A surface Zn atom (bonded to 2 O and F, and to F of the adsorbate; 2.6 Å below the adsorbate-free surface's top heavy atom) beside intact adsorbed MoF6 on fluorinated w-ZnO(10-10), 11.9 F nm⁻² (coverage 0.75 per nm²) was studied in PBEsol ΔSCF on r2SCAN+rVV10 geometries (remark: its lab check passed, but had no case like this; the surface is metastable, as it has a lower form; partly dissociated, with a bond stretched by over 18%; at best metastable, as a reacted form is lower; a bond of the surface opens), where its binding energy offset of the zinc 2p3/2 photoemission peak from the substrate's own peak equals 0.82 eV.
A Zn atom (in C2H5Zn; bonded to C, and to O and Ge of the surface) of reacted ZnEt2 (split into C2H5Zn (on Ge and O) and C2H5 (on Si)) on Si0.5Ge0.5(100) with OH and H coadsorbed at the Si and Ge sites, respectively, of every dimer, on alternate sides of the row (coverage 0.82 per nm²) was studied in PBEsol ΔSCF on r2SCAN+rVV10 geometries (remark: not checked against measurements; one random arrangement of the alloy; other products may be lower), where its Zn 2p3/2 CLS relative to Zn with 2 C neighbors in gaseous Zn(C2H5)2 equals -2.03 eV.
A Zn atom (in C6H18SbSi2Zn; bonded to Sb, and to O of the surface) of the adsorbed product of the step O-ZnCl* + Sb(SiMe3)3 → O-Zn(Sb(SiMe3)2)* + SiMe3Cl (earlier: ZnCl2 binds at O-H and loses Cl as HCl) on silanol-terminated SiO2 (α-cristobalite, (101) face) with 4.9 single ≡Si–OH sites per nm² (coverage 0.61 per nm²) was studied in HSE06 ΔSCF on r2SCAN+rVV10 geometries (remark: not checked against measurements; the product may have lower forms; less sure, as electrons probably drifted into a level that the hole pulls down), where its Zn 2p3/2 XPS peak shift in binding energy, referenced to Zn with 2 bonded Cl neighbours in ZnCl2 vapour equals -2.88 eV.